Relaxed structures from a DFT study of N at the Σ5 (210)[001] symmetric tilt grain boundary in fcc Au

They can include metastable forms and reference structures, such as a clean host or a free molecule. Learned potentials proposed many of the starting structures, and made any amorphous part.

A periodic cell (Au116N), relaxed in r2SCAN with the first 14 atoms held:
117
Lattice="8.249 0 0 0 9.2226 0 0 0 27.4484" pbc="T T T"
Au 1.565 3.724 0.496
Au 4.618 3.721 0.494
Au 3.091 1.327 0.609
Au 7.217 8.387 0.556
Au 7.221 1.814 1.338
Au 5.208 6.375 1.347
Au 0.982 6.38 1.353
Au 0.982 1.768 26.095
Au 5.208 1.764 26.102
Au 7.221 6.426 26.11
Au 3.091 5.938 26.84
Au 7.217 3.776 26.893
Au 1.565 8.335 26.952
Au 4.618 8.333 26.954
Au 1.115 0.033 2.176
Au 5.067 0.037 2.179
Au 7.215 4.543 2.206
Au 3.092 4.746 2.505
Au 1.059 2.754 3.108
Au 5.128 2.754 3.11
Au 3.096 7.465 3.114
Au 7.213 7.359 3.175
Au 7.215 0.905 4.041
Au 3.086 0.975 3.992
Au 0.972 5.521 4.143
Au 5.204 5.517 4.149
Au 7.217 3.65 5.019
Au 1.041 8.308 4.961
Au 5.138 8.309 4.963
Au 3.088 3.648 5.09
Au 1.025 1.827 5.899
Au 5.14 1.837 5.885
Au 3.083 6.438 5.9
Au 7.205 6.453 5.938
Au 7.213 0 6.789
Au 3.068 9.22 6.809
Au 1.026 4.571 6.884
Au 5.151 4.576 6.893
Au 1.016 7.368 7.72
Au 5.112 7.377 7.714
Au 7.227 2.736 7.782
Au 3.065 2.732 7.855
Au 5.12 0.924 8.607
Au 1.007 0.918 8.698
Au 3.046 5.511 8.68
Au 7.224 5.524 8.676
Au 7.194 8.294 9.514
Au 5.206 3.66 9.596
Au 2.994 8.277 9.583
Au 1.002 3.663 9.689
Au 5.086 6.402 10.451
Au 0.954 6.523 10.52
Au 7.145 1.837 10.577
Au 2.896 1.674 10.752
Au 5.104 9.097 11.217
N 4.193 3.193 11.409
Au 0.841 0.014 11.549
Au 7.115 4.653 11.471
Au 2.959 4.85 11.536
Au 7.065 7.378 12.324
Au 0.784 2.855 12.481
Au 2.945 7.556 12.479
Au 6.765 0.765 13.244
Au 5.282 3.224 13.212
Au 0.918 5.566 13.22
Au 3.81 0.793 13.423
Au 3.575 5.497 14.244
Au 1.151 0.825 14.263
Au 6.651 5.471 14.252
Au 5.189 7.819 14.545
Au 3.05 2.844 15.097
Au 7.317 2.822 15.062
Au 1.154 7.434 15.165
Au 7.234 9.195 15.941
Au 1.071 4.684 15.963
Au 3.208 0.006 16.053
Au 5.153 4.439 16.236
Au 7.233 6.462 16.843
Au 5.233 1.754 16.903
Au 1.055 1.869 16.922
Au 3.198 6.456 16.903
Au 5.23 8.249 17.771
Au 3.064 3.684 17.916
Au 7.3 3.694 17.884
Au 1.073 8.315 17.853
Au 7.261 0.916 18.747
Au 3.141 0.926 18.775
Au 5.204 5.546 18.825
Au 1.058 5.561 18.777
Au 1.059 2.766 19.72
Au 5.184 2.775 19.684
Au 3.134 7.368 19.654
Au 7.253 7.374 19.659
Au 7.248 4.622 20.641
Au 1.056 9.213 20.586
Au 5.196 9.213 20.567
Au 3.115 4.622 20.651
Au 3.125 1.845 21.537
Au 7.23 1.854 21.498
Au 1.05 6.453 21.558
Au 5.184 6.457 21.56
Au 3.118 8.274 22.37
Au 7.241 8.269 22.435
Au 1.054 3.706 22.476
Au 5.165 3.704 22.473
Au 0.99 0.925 23.305
Au 5.227 0.917 23.311
Au 7.231 5.521 23.404
Au 3.105 5.592 23.452
Au 7.225 2.754 24.272
Au 3.103 2.858 24.314
Au 1.071 7.368 24.343
Au 5.136 7.369 24.339
Au 3.098 0.142 24.947
Au 7.224 9.155 25.243
Au 1.123 4.647 25.267
Au 5.072 4.649 25.268

A periodic cell (Au116N), relaxed in r2SCAN with the first 14 atoms held:
117
Lattice="8.249 0 0 0 9.2226 0 0 0 27.4484" pbc="T T T"
Au 1.565 3.724 0.496
Au 4.618 3.721 0.494
Au 3.091 1.327 0.609
Au 7.217 8.387 0.556
Au 7.221 1.814 1.338
Au 5.208 6.375 1.347
Au 0.982 6.38 1.353
Au 0.982 1.768 26.095
Au 5.208 1.764 26.102
Au 7.221 6.426 26.11
Au 3.091 5.938 26.84
Au 7.217 3.776 26.893
Au 1.565 8.335 26.952
Au 4.618 8.333 26.954
Au 1.123 0.03 2.177
Au 5.075 0.033 2.181
Au 7.223 4.545 2.205
Au 3.102 4.75 2.501
Au 1.066 2.754 3.105
Au 5.138 2.755 3.11
Au 3.104 7.466 3.127
Au 7.226 7.356 3.172
Au 7.239 0.905 4.042
Au 3.106 0.978 3.99
Au 0.995 5.521 4.145
Au 5.232 5.514 4.145
Au 7.245 3.645 5.025
Au 1.055 8.307 4.964
Au 5.172 8.307 4.962
Au 3.113 3.653 5.078
Au 1.054 1.829 5.898
Au 5.196 1.836 5.882
Au 3.125 6.441 5.897
Au 7.247 6.447 5.943
Au 3.12 0.002 6.783
Au 7.266 9.22 6.811
Au 1.052 4.571 6.888
Au 5.194 4.573 6.889
Au 1.086 7.366 7.722
Au 5.205 7.378 7.714
Au 3.107 2.728 7.796
Au 7.274 2.734 7.837
Au 5.228 0.925 8.606
Au 1.074 0.914 8.697
Au 3.113 5.526 8.669
Au 7.295 5.504 8.691
Au 3.144 8.301 9.518
Au 5.141 3.662 9.588
Au 7.342 8.268 9.576
Au 1.085 3.663 9.689
Au 5.257 6.404 10.449
Au 1.146 6.527 10.526
Au 3.196 1.837 10.573
Au 7.439 1.675 10.75
Au 5.237 9.098 11.216
N 6.155 3.207 11.403
Au 3.238 4.653 11.461
Au 1.254 0.021 11.553
Au 7.394 4.86 11.55
Au 3.279 7.384 12.331
Au 1.312 2.859 12.47
Au 7.407 7.557 12.476
Au 3.584 0.769 13.245
Au 5.066 3.214 13.204
Au 1.2 5.559 13.23
Au 6.543 0.792 13.419
Au 3.726 5.468 14.237
Au 0.947 0.842 14.267
Au 6.785 5.512 14.258
Au 5.155 7.828 14.551
Au 3.032 2.829 15.056
Au 7.278 2.848 15.108
Au 0.911 7.442 15.153
Au 3.101 9.201 15.942
Au 1.018 4.69 15.962
Au 7.129 0.02 16.053
Au 5.195 4.448 16.246
Au 3.102 6.47 16.827
Au 5.097 1.761 16.91
Au 1.04 1.88 16.922
Au 7.141 6.464 16.917
Au 1.014 8.32 17.848
Au 5.101 8.254 17.767
Au 3.034 3.707 17.875
Au 7.272 3.686 17.93
Au 3.071 0.922 18.755
Au 7.189 0.93 18.769
Au 1.026 5.566 18.777
Au 5.128 5.555 18.832
Au 3.075 7.372 19.645
Au 1.036 2.773 19.722
Au 5.129 2.78 19.687
Au 7.197 7.381 19.666
Au 3.079 4.623 20.646
Au 7.211 4.632 20.649
Au 1.012 9.218 20.584
Au 5.137 9.216 20.567
Au 3.09 1.847 21.536
Au 7.202 1.862 21.501
Au 1.02 6.457 21.557
Au 5.142 6.462 21.566
Au 3.081 8.277 22.376
Au 7.208 8.276 22.428
Au 1.034 3.711 22.481
Au 5.141 3.708 22.471
Au 0.97 0.926 23.306
Au 5.203 0.923 23.307
Au 7.211 5.527 23.405
Au 3.087 5.594 23.458
Au 7.211 2.758 24.272
Au 3.093 2.863 24.317
Au 1.053 7.375 24.34
Au 5.123 7.373 24.339
Au 3.091 0.147 24.951
Au 7.212 9.156 25.239
Au 5.067 4.649 25.267
Au 1.114 4.652 25.269

A periodic cell (Au115N), relaxed in r2SCAN with the first 14 atoms held:
116
Lattice="8.249 0 0 0 9.2226 0 0 0 27.4484" pbc="T T T"
Au 1.565 3.724 0.496
Au 4.618 3.721 0.494
Au 3.091 1.327 0.609
Au 7.217 8.387 0.556
Au 7.221 1.814 1.338
Au 5.208 6.375 1.347
Au 0.982 6.38 1.353
Au 0.982 1.768 26.095
Au 5.208 1.764 26.102
Au 7.221 6.426 26.11
Au 3.091 5.938 26.84
Au 7.217 3.776 26.893
Au 1.565 8.335 26.952
Au 4.618 8.333 26.954
Au 1.122 0.034 2.189
Au 5.065 0.04 2.189
Au 7.221 4.552 2.22
Au 3.095 4.753 2.511
Au 1.063 2.767 3.125
Au 5.14 2.771 3.123
Au 7.223 7.371 3.188
Au 3.1 7.473 3.161
Au 3.099 0.998 4.012
Au 7.224 0.931 4.064
Au 0.989 5.544 4.177
Au 5.213 5.545 4.164
Au 1.045 8.339 4.989
Au 5.165 8.337 4.993
Au 3.104 3.687 5.109
Au 7.232 3.68 5.057
Au 1.032 1.873 5.931
Au 5.171 1.873 5.908
Au 3.1 6.475 5.951
Au 7.219 6.478 5.982
Au 3.092 0.045 6.823
Au 7.241 0.039 6.841
Au 1.036 4.617 6.943
Au 5.181 4.623 6.929
Au 3.106 2.793 7.848
Au 1.022 7.404 7.764
Au 5.15 7.417 7.773
Au 7.247 2.81 7.887
Au 5.191 0.987 8.624
Au 1.019 0.989 8.724
Au 3.095 5.565 8.742
Au 7.227 5.571 8.77
Au 3.015 8.324 9.551
Au 7.254 8.327 9.611
Au 5.182 3.663 9.734
Au 1.134 3.762 9.726
Au 3.124 1.934 10.625
Au 5.076 6.483 10.569
Au 1.016 6.498 10.66
Au 7.145 1.748 10.811
Au 5.092 9.158 11.211
Au 1.113 0.092 11.486
N 0.102 3.299 11.534
Au 3.195 4.66 11.584
Au 6.994 4.887 11.578
Au 3.013 7.466 12.436
Au 7.279 7.608 12.463
Au 3.504 0.932 13.197
Au 5.128 3.466 13.266
Au 1.19 3.55 13.303
Au 6.353 0.872 13.444
Au 0.863 0.856 14.152
Au 3.227 5.451 14.245
Au 7.083 5.528 14.263
Au 5.106 7.621 14.452
Au 1.036 7.331 14.69
Au 7.232 2.823 15.146
Au 3.095 2.756 15.189
Au 3.109 9.126 15.807
Au 7.155 9.078 15.909
Au 1.035 4.672 15.977
Au 5.168 4.577 16.096
Au 5.159 1.75 16.836
Au 3.107 6.488 16.831
Au 1.024 1.793 16.88
Au 7.224 6.454 16.89
Au 5.139 8.248 17.712
Au 1.038 8.267 17.718
Au 3.085 3.701 17.866
Au 7.244 3.686 17.882
Au 3.101 0.895 18.659
Au 7.211 0.89 18.681
Au 1.043 5.54 18.762
Au 5.153 5.541 18.782
Au 3.093 7.371 19.607
Au 7.219 7.37 19.633
Au 1.045 2.744 19.656
Au 5.154 2.748 19.653
Au 1.032 9.204 20.519
Au 5.156 9.206 20.522
Au 3.096 4.613 20.619
Au 7.218 4.614 20.62
Au 3.096 1.831 21.481
Au 7.221 1.838 21.459
Au 1.03 6.452 21.534
Au 5.155 6.45 21.539
Au 3.094 8.274 22.342
Au 1.034 3.697 22.442
Au 5.153 3.694 22.446
Au 7.219 8.269 22.398
Au 0.982 0.917 23.278
Au 5.209 0.915 23.284
Au 7.221 5.519 23.394
Au 3.092 5.588 23.432
Au 7.218 2.746 24.257
Au 3.095 2.849 24.276
Au 1.058 7.368 24.332
Au 5.127 7.365 24.327
Au 3.093 0.137 24.936
Au 7.218 9.154 25.224
Au 1.124 4.638 25.256
Au 5.065 4.639 25.254

A periodic cell (Au116N), relaxed in r2SCAN with the first 14 atoms held:
117
Lattice="8.249 0 0 0 9.2226 0 0 0 27.4484" pbc="T T T"
Au 1.565 3.724 0.496
Au 4.618 3.721 0.494
Au 3.091 1.327 0.609
Au 7.217 8.387 0.556
Au 7.221 1.814 1.338
Au 5.208 6.375 1.347
Au 0.982 6.38 1.353
Au 0.982 1.768 26.095
Au 5.208 1.764 26.102
Au 7.221 6.426 26.11
Au 3.091 5.938 26.84
Au 7.217 3.776 26.893
Au 1.565 8.335 26.952
Au 4.618 8.333 26.954
Au 1.117 0.029 2.18
Au 5.067 0.03 2.179
Au 7.215 4.539 2.205
Au 3.094 4.747 2.501
Au 1.057 2.749 3.111
Au 5.125 2.747 3.103
Au 3.093 7.46 3.13
Au 7.217 7.35 3.176
Au 7.221 0.897 4.041
Au 3.091 0.967 3.992
Au 0.981 5.514 4.149
Au 5.211 5.515 4.14
Au 7.223 3.638 5.016
Au 1.038 8.293 4.971
Au 5.147 8.293 4.966
Au 3.094 3.64 5.072
Au 1.034 1.812 5.903
Au 5.159 1.817 5.869
Au 3.101 6.427 5.915
Au 7.219 6.435 5.949
Au 3.085 9.196 6.796
Au 7.226 9.198 6.794
Au 1.035 4.564 6.877
Au 5.159 4.563 6.875
Au 1.048 7.334 7.738
Au 5.156 7.341 7.741
Au 3.098 2.713 7.802
Au 7.225 2.716 7.779
Au 5.156 0.887 8.591
Au 1.028 0.898 8.696
Au 3.109 5.473 8.702
Au 7.226 5.465 8.693
Au 7.265 8.236 9.531
Au 3.054 8.255 9.546
Au 1.047 3.65 9.609
Au 5.182 3.571 9.66
Au 5.195 6.306 10.497
Au 1.04 6.394 10.523
Au 3.16 1.776 10.59
Au 7.169 1.806 10.585
Au 5.184 9.074 11.202
Au 0.951 9.207 11.434
Au 3.237 4.475 11.5
Au 7.152 4.533 11.509
Au 1.056 2.725 12.243
Au 3.267 7.248 12.24
Au 7.194 7.372 12.352
Au 5.21 3.189 13.101
Au 1.08 5.316 13.157
Au 6.704 0.82 13.264
Au 3.721 0.874 13.299
N 1.976 8.666 13.258
Au 3.676 5.397 14.205
Au 6.724 5.421 14.192
Au 1.008 1.093 14.427
Au 5.203 7.814 14.485
Au 0.929 7.465 14.882
Au 3.142 2.835 15.188
Au 7.25 2.847 15.163
Au 1.088 4.719 15.93
Au 7.136 0.029 15.971
Au 3.238 0.051 16.021
Au 5.206 4.553 16.283
Au 3.137 6.541 16.744
Au 7.282 6.511 16.773
Au 5.197 1.827 16.998
Au 1.056 1.959 17.038
Au 1.073 8.343 17.726
Au 5.204 8.233 17.753
Au 3.084 3.776 17.929
Au 7.287 3.761 17.95
Au 1.065 5.611 18.74
Au 3.118 0.948 18.776
Au 7.246 0.928 18.761
Au 5.19 5.595 18.863
Au 3.11 7.4 19.599
Au 7.262 7.398 19.616
Au 5.171 2.805 19.73
Au 1.062 2.816 19.756
Au 1.05 0.007 20.552
Au 5.18 0 20.55
Au 3.108 4.665 20.663
Au 7.253 4.66 20.67
Au 3.114 1.865 21.544
Au 7.229 1.871 21.506
Au 1.048 6.486 21.536
Au 5.178 6.488 21.573
Au 3.108 8.29 22.352
Au 7.237 8.291 22.41
Au 1.056 3.73 22.498
Au 5.162 3.725 22.488
Au 0.989 0.932 23.298
Au 5.219 0.927 23.301
Au 7.233 5.541 23.41
Au 3.099 5.61 23.457
Au 7.221 2.758 24.277
Au 3.104 2.865 24.321
Au 1.066 7.378 24.334
Au 5.136 7.382 24.339
Au 3.095 0.144 24.943
Au 7.224 9.159 25.236
Au 1.123 4.651 25.273
Au 5.071 4.654 25.268

A periodic cell (Au116N), relaxed in r2SCAN with the first 14 atoms held:
117
Lattice="8.249 0 0 0 9.2226 0 0 0 27.4484" pbc="T T T"
Au 1.565 3.724 0.496
Au 4.618 3.721 0.494
Au 3.091 1.327 0.609
Au 7.217 8.387 0.556
Au 7.221 1.814 1.338
Au 5.208 6.375 1.347
Au 0.982 6.38 1.353
Au 0.982 1.768 26.095
Au 5.208 1.764 26.102
Au 7.221 6.426 26.11
Au 3.091 5.938 26.84
Au 7.217 3.776 26.893
Au 1.565 8.335 26.952
Au 4.618 8.333 26.954
Au 1.119 0.028 2.182
Au 5.068 0.036 2.177
Au 7.222 4.541 2.205
Au 3.098 4.747 2.501
Au 1.065 2.75 3.11
Au 5.134 2.753 3.105
Au 3.102 7.463 3.129
Au 7.226 7.355 3.177
Au 7.229 0.898 4.043
Au 3.098 0.97 3.989
Au 0.984 5.515 4.148
Au 5.221 5.518 4.139
Au 7.231 3.638 5.014
Au 1.054 8.293 4.971
Au 5.164 8.296 4.967
Au 3.104 3.644 5.077
Au 1.045 1.816 5.903
Au 5.174 1.821 5.871
Au 3.113 6.426 5.91
Au 7.227 6.44 5.955
Au 3.105 9.2 6.787
Au 7.249 9.203 6.801
Au 1.037 4.569 6.877
Au 5.181 4.567 6.878
Au 1.053 7.338 7.737
Au 5.164 7.344 7.742
Au 3.11 2.716 7.793
Au 7.239 2.723 7.791
Au 5.182 0.893 8.589
Au 1.059 0.904 8.692
Au 3.108 5.472 8.687
Au 7.229 5.474 8.712
Au 3.072 8.244 9.536
Au 7.285 8.26 9.539
Au 1.046 3.654 9.615
Au 5.162 3.578 9.665
Au 5.141 6.311 10.495
Au 1.056 6.4 10.523
Au 3.171 1.814 10.581
Au 7.191 1.786 10.589
Au 5.157 9.083 11.199
Au 1.149 9.218 11.436
Au 3.196 4.536 11.508
Au 7.109 4.483 11.514
Au 7.071 7.252 12.229
Au 1.044 2.736 12.259
Au 3.143 7.383 12.362
Au 5.144 3.203 13.114
Au 1.032 5.334 13.158
N 0.103 8.674 13.243
Au 3.639 0.833 13.26
Au 6.623 0.885 13.294
Au 3.63 5.425 14.189
Au 6.69 5.415 14.221
Au 1.08 1.084 14.433
Au 5.135 7.821 14.472
Au 1.089 7.463 14.917
Au 7.196 2.834 15.198
Au 3.079 2.853 15.152
Au 0.994 4.718 15.931
Au 3.196 0.02 15.966
Au 7.088 0.039 16.016
Au 5.134 4.55 16.281
Au 3.049 6.506 16.771
Au 7.188 6.533 16.775
Au 5.13 1.822 16.992
Au 1.03 1.959 17.038
Au 1.011 8.346 17.735
Au 5.123 8.233 17.756
Au 3.043 3.765 17.939
Au 7.245 3.766 17.942
Au 1.014 5.609 18.746
Au 3.079 0.931 18.764
Au 7.208 0.944 18.771
Au 5.143 5.591 18.865
Au 3.067 7.396 19.606
Au 7.218 7.403 19.618
Au 5.137 2.803 19.73
Au 1.033 2.817 19.755
Au 1.018 0.008 20.551
Au 5.149 0.001 20.553
Au 3.078 4.663 20.676
Au 7.217 4.662 20.662
Au 3.093 1.863 21.542
Au 7.208 1.872 21.509
Au 1.023 6.485 21.539
Au 5.152 6.489 21.575
Au 3.084 8.292 22.351
Au 7.215 8.289 22.414
Au 1.035 3.727 22.496
Au 5.144 3.724 22.487
Au 0.975 0.93 23.297
Au 5.204 0.928 23.303
Au 7.22 5.541 23.407
Au 3.087 5.61 23.465
Au 7.213 2.761 24.275
Au 3.095 2.864 24.323
Au 1.056 7.382 24.333
Au 5.126 7.383 24.34
Au 3.091 0.143 24.944
Au 7.218 9.159 25.237
Au 1.118 4.653 25.273
Au 5.067 4.653 25.269

A periodic cell (Au116N), relaxed in r2SCAN with the first 14 atoms held:
117
Lattice="8.249 0 0 0 9.2226 0 0 0 27.4484" pbc="T T T"
Au 1.565 3.724 0.496
Au 4.618 3.721 0.494
Au 3.091 1.327 0.609
Au 7.217 8.387 0.556
Au 7.221 1.814 1.338
Au 5.208 6.375 1.347
Au 0.982 6.38 1.353
Au 0.982 1.768 26.095
Au 5.208 1.764 26.102
Au 7.221 6.426 26.11
Au 3.091 5.938 26.84
Au 7.217 3.776 26.893
Au 1.565 8.335 26.952
Au 4.618 8.333 26.954
Au 1.115 0.042 2.181
Au 5.066 0.053 2.179
Au 7.213 4.552 2.208
Au 3.089 4.767 2.496
Au 1.052 2.782 3.113
Au 5.127 2.782 3.114
Au 3.098 7.489 3.135
Au 7.219 7.395 3.18
Au 3.086 1.014 3.992
Au 7.214 0.95 4.053
Au 0.977 5.573 4.144
Au 5.202 5.575 4.136
Au 7.212 3.711 5.022
Au 1.043 8.371 4.978
Au 5.146 8.372 4.973
Au 3.086 3.709 5.079
Au 1.023 1.905 5.9
Au 5.143 1.904 5.895
Au 3.083 6.519 5.919
Au 7.208 6.531 5.949
Au 3.086 0.083 6.82
Au 7.221 0.078 6.812
Au 1.02 4.67 6.877
Au 5.143 4.678 6.867
Au 1.046 7.469 7.748
Au 5.127 7.47 7.745
Au 3.077 2.838 7.822
Au 7.194 2.834 7.78
Au 5.137 1.032 8.647
Au 1.019 1.035 8.683
Au 3.089 5.619 8.69
Au 7.212 5.607 8.679
Au 7.237 8.367 9.535
Au 5.136 3.763 9.637
Au 3.061 8.449 9.62
Au 0.987 3.81 9.656
Au 5.144 6.54 10.521
Au 1.06 6.572 10.496
Au 7.195 1.942 10.559
Au 2.871 2.046 10.641
Au 5.223 9.196 11.286
Au 7.144 4.636 11.434
Au 0.943 0.083 11.47
Au 3.208 4.78 11.471
N 4.376 1.792 12.073
Au 7.201 7.318 12.337
Au 2.998 7.623 12.445
Au 0.795 2.777 12.595
Au 5.224 3.442 13.09
Au 1.085 5.472 13.103
Au 6.999 0.644 13.3
Au 4.129 0.697 13.837
Au 1.366 0.625 14.222
Au 6.822 5.361 14.248
Au 3.646 5.617 14.204
Au 2.876 2.971 14.821
Au 5.395 7.67 14.795
Au 7.327 2.71 15.051
Au 1.121 7.28 15.151
Au 1.001 4.603 15.98
Au 7.366 9.186 16.018
Au 5.141 4.317 16.124
Au 3.187 9 16.171
Au 5.206 1.638 16.84
Au 1.136 1.78 16.871
Au 3.184 6.276 16.945
Au 7.224 6.381 16.876
Au 3.106 3.538 17.842
Au 5.257 8.16 17.831
Au 7.268 3.57 17.853
Au 1.08 8.193 17.898
Au 3.152 0.836 18.808
Au 7.279 0.843 18.765
Au 1.056 5.432 18.783
Au 5.212 5.426 18.789
Au 1.072 2.686 19.689
Au 5.19 2.682 19.671
Au 3.141 7.27 19.67
Au 7.259 7.281 19.682
Au 3.126 4.535 20.627
Au 7.249 4.54 20.629
Au 1.062 9.144 20.611
Au 5.205 9.142 20.588
Au 3.123 1.79 21.548
Au 7.24 1.798 21.497
Au 1.059 6.388 21.555
Au 5.185 6.384 21.553
Au 3.126 8.219 22.38
Au 7.241 8.213 22.446
Au 1.058 3.656 22.462
Au 5.168 3.652 22.467
Au 0.986 0.89 23.313
Au 5.236 0.88 23.316
Au 7.235 5.482 23.401
Au 3.106 5.551 23.444
Au 7.227 2.736 24.271
Au 3.104 2.837 24.314
Au 1.078 7.341 24.346
Au 5.133 7.34 24.344
Au 3.099 0.126 24.945
Au 7.226 9.144 25.247
Au 1.124 4.63 25.267
Au 5.071 4.636 25.267

A slab (Au116N), relaxed in r2SCAN with the first 14 atoms held:
117
Lattice="8.249 0 0 0 9.2226 0 0 0 39.73" pbc="T T F"
Au 5.315 1.647 18.042
Au 1.077 1.665 17.986
Au 7.352 6.333 17.99
Au 7.306 3.704 18.808
Au 3.163 5.833 18.756
Au 1.633 8.233 18.85
Au 4.664 8.226 18.871
Au 1.645 3.607 19.847
Au 4.696 3.619 19.857
Au 7.263 8.276 19.896
Au 3.159 1.224 19.983
Au 7.235 1.705 20.655
Au 1.012 6.257 20.672
Au 5.258 6.273 20.717
N 2.195 8.561 6.068
Au 1.043 0.976 6.372
Au 1.06 7.208 7.064
Au 3.113 2.671 7.2
Au 7.37 2.724 7.157
Au 3.604 8.919 7.49
Au 1.12 4.538 7.849
Au 5.213 4.363 7.919
Au 7.25 9.018 7.868
Au 7.229 6.237 8.608
Au 5.27 1.598 8.66
Au 3.237 6.276 8.671
Au 1.103 1.771 9.007
Au 5.257 8.111 9.566
Au 1.139 8.191 9.732
Au 3.197 3.624 9.828
Au 7.279 3.626 9.835
Au 3.248 0.791 10.558
Au 5.252 5.479 10.629
Au 7.256 0.807 10.657
Au 1.122 5.469 10.654
Au 3.214 7.277 11.495
Au 7.305 7.272 11.53
Au 1.147 2.688 11.642
Au 5.232 2.662 11.596
Au 1.142 9.119 12.428
Au 5.246 9.106 12.447
Au 3.208 4.539 12.538
Au 7.3 4.538 12.529
Au 3.201 1.743 13.431
Au 7.308 1.756 13.399
Au 1.132 6.363 13.426
Au 5.257 6.361 13.438
Au 3.198 8.17 14.255
Au 7.315 8.174 14.317
Au 1.139 3.609 14.367
Au 5.251 3.606 14.387
Au 1.079 0.82 15.167
Au 5.306 0.82 15.212
Au 7.314 5.425 15.286
Au 3.199 5.487 15.337
Au 7.311 2.656 16.186
Au 3.212 2.757 16.233
Au 1.168 7.266 16.215
Au 5.227 7.276 16.245
Au 3.179 0.042 16.842
Au 7.322 9.061 17.133
Au 1.22 4.526 17.151
Au 5.161 4.567 17.188
Au 1.154 9.148 21.528
Au 7.259 4.434 21.583
Au 5.12 9.133 21.56
Au 3.145 4.647 21.864
Au 5.17 2.648 22.48
Au 1.095 2.651 22.455
Au 7.272 7.257 22.536
Au 3.123 7.362 22.499
Au 3.13 0.879 23.342
Au 7.268 0.815 23.38
Au 1.025 5.432 23.504
Au 5.257 5.437 23.521
Au 1.081 8.212 24.347
Au 5.195 8.209 24.349
Au 3.138 3.57 24.448
Au 7.266 3.559 24.383
Au 1.089 1.741 25.252
Au 5.194 1.741 25.254
Au 3.14 6.353 25.291
Au 7.271 6.359 25.348
Au 7.266 9.143 26.137
Au 3.143 9.132 26.175
Au 1.069 4.507 26.264
Au 5.222 4.506 26.268
Au 7.272 2.671 27.133
Au 1.107 7.279 27.127
Au 5.185 7.281 27.128
Au 3.147 2.679 27.175
Au 1.088 0.859 28.012
Au 5.21 0.857 28.008
Au 3.15 5.382 28.097
Au 7.273 5.378 28.154
Au 7.273 8.181 28.876
Au 3.147 8.191 28.995
Au 1.1 3.598 29.091
Au 5.202 3.596 29.094
Au 1.102 6.34 29.844
Au 5.195 6.34 29.844
Au 3.15 1.808 29.898
Au 7.276 1.826 29.875
Au 1.026 9.102 30.626
Au 5.27 9.105 30.621
Au 7.272 4.472 31.239
Au 1.793 4.402 31.82
Au 4.501 4.405 31.829
Au 3.148 6.899 31.916
Au 0.407 2.141 32.388
Au 5.884 2.14 32.381
Au 0.39 6.674 32.546
Au 5.906 6.674 32.545
Au 3.146 2.14 32.718
Au 7.271 9.025 32.832
Au 1.785 9.007 33.262
Au 4.506 9.007 33.257

A slab (Au116N), relaxed in r2SCAN with the first 14 atoms held:
117
Lattice="8.249 0 0 0 9.2226 0 0 0 39.73" pbc="T T F"
Au 5.315 1.647 18.042
Au 1.077 1.665 17.986
Au 7.352 6.333 17.99
Au 7.306 3.704 18.808
Au 3.163 5.833 18.756
Au 1.633 8.233 18.85
Au 4.664 8.226 18.871
Au 1.645 3.607 19.847
Au 4.696 3.619 19.857
Au 7.263 8.276 19.896
Au 3.159 1.224 19.983
Au 7.235 1.705 20.655
Au 1.012 6.257 20.672
Au 5.258 6.273 20.717
Au 1.14 0.776 6.461
Au 3.12 2.595 7.166
Au 7.411 2.596 7.182
Au 1.139 7.253 7.164
Au 1.144 4.527 7.824
Au 3.29 8.946 7.821
Au 7.237 8.944 7.817
Au 5.266 4.26 7.872
Au 5.261 1.528 8.64
Au 3.329 6.207 8.559
Au 7.202 6.205 8.557
Au 1.145 1.771 9.037
Au 5.266 8.061 9.572
Au 3.209 3.626 9.798
Au 7.321 3.627 9.811
Au 1.136 8.195 9.794
Au 3.271 0.803 10.639
Au 7.254 0.805 10.632
Au 5.264 5.439 10.61
Au 1.138 5.47 10.642
Au 3.221 7.251 11.498
Au 7.303 7.257 11.512
Au 5.255 2.662 11.573
Au 1.147 2.698 11.654
Au 5.263 9.092 12.446
Au 3.218 4.528 12.526
Au 7.305 4.535 12.526
Au 1.129 9.126 12.46
Au 3.209 1.742 13.44
Au 7.307 1.761 13.399
Au 1.132 6.361 13.424
Au 5.26 6.353 13.429
Au 3.201 8.168 14.256
Au 7.315 8.169 14.313
Au 1.146 3.616 14.372
Au 5.252 3.603 14.383
Au 1.075 0.824 15.18
Au 5.311 0.815 15.21
Au 7.314 5.423 15.286
Au 3.201 5.488 15.329
Au 7.31 2.659 16.187
Au 3.214 2.756 16.23
Au 1.167 7.267 16.214
Au 5.229 7.273 16.242
Au 3.182 0.04 16.842
Au 7.321 9.058 17.134
Au 1.224 4.527 17.154
Au 5.16 4.565 17.185
Au 1.152 9.155 21.524
Au 7.259 4.431 21.583
Au 5.122 9.139 21.552
Au 3.145 4.637 21.87
Au 1.093 2.652 22.463
Au 5.173 2.651 22.488
Au 7.272 7.256 22.529
Au 3.121 7.365 22.475
Au 3.132 0.883 23.338
Au 7.267 0.819 23.383
Au 1.026 5.425 23.5
Au 5.256 5.431 23.518
Au 1.084 8.221 24.33
Au 5.194 8.216 24.329
Au 7.268 3.554 24.393
Au 3.141 3.559 24.471
Au 1.095 1.738 25.267
Au 5.191 1.738 25.273
Au 3.141 6.359 25.258
Au 7.272 6.36 25.321
Au 7.268 9.149 26.143
Au 3.144 9.148 26.165
Au 1.077 4.5 26.257
Au 5.218 4.499 26.263
Au 7.274 2.647 27.126
Au 1.095 7.297 27.084
Au 5.198 7.3 27.084
Au 3.149 2.664 27.245
Au 1.124 0.859 28.064
Au 5.175 0.856 28.061
Au 3.15 5.395 28.057
Au 7.274 5.39 28.107
Au 3.147 8.197 28.924
Au 7.274 8.219 28.89
Au 1.083 3.594 29.065
Au 5.219 3.593 29.068
Au 7.275 1.734 29.833
Au 1.071 6.359 29.777
Au 5.225 6.359 29.776
Au 3.15 1.953 30.15
Au 1.161 9.08 30.69
Au 5.134 9.08 30.688
Au 7.274 4.492 31.143
Au 1.81 4.453 31.741
Au 4.488 4.455 31.748
Au 3.149 7.004 31.741
Au 0.432 2.164 32.223
Au 5.855 2.159 32.215
Au 0.387 6.682 32.489
Au 5.915 6.68 32.488
Au 7.274 9.05 32.693
Au 3.143 2.352 32.985
Au 1.677 8.911 33.434
Au 4.624 8.904 33.436
N 3.154 0.777 34.264
